DFT results

monoclinic ZrO2 (P21/c), La_Zr–H_i complex, charge +1, spin 1/2, about C1 symmetry, nucleus: Zr with 7 O at 2.03 to 2.32 Å, 3.95 Å from the atom with the most spin
functional: r²SCAN on HSE06 geometries
remark: a lower, rearranged state exists
quadrupole coupling eQVzz/h of ⁹¹Zr: 24.2 MHz
net spin on the atom (in its Voronoi cell): 0.005 electrons